Calculated properties

formula; system; functional; remark; initial-state In 1s binding-energy shift (relative to its element's mean in the defect-free film) [eV]; initial-state In 1s binding-energy shift (relative to the same atom without the defect) [eV]
low-density non-crystalline InGaZnO4 (mass density 5.24 g/cm³); "In atom (bonded to 5 O; 3.33 Å from the defect) at an O vacancy holding one H (charge +1; as H on metal; the missing O was bonded to 1 In, 1 Ga and 1 Zn; nearest metals Zn at 1.8 Å, In at 2.0 Å, Ga at 2.8 Å, Zn at 3.0 Å and Zn at 3.3 Å)"; DFT-r2SCAN; "not checked against measurements; a learned potential made the glass; the structure isn't a minimum in HSE06; without the cell's charged background, about 0.2 eV higher per unit of positive charge; with the core hole its sign may differ"; 0.26; 0.06